AgCuFe2O4 [P-6m2] by r²SCAN+U -> square root of the c-axis mean-square displacement (MSD) of Ag at 298 K 0.068 Å, √⟨u_⊥c²⟩ of Ag at 298 K 0.105 Å, square root of the c-axis mean-square displacement (MSD) of Cu at 298 K 0.064 Å, √⟨u_⊥c²⟩ of Cu at 298 K 0.129 Å, square root of the c-axis mean-square displacement (MSD) of Fe at 298 K 0.083 Å, √⟨u_⊥c²⟩ of Fe at 298 K 0.067 Å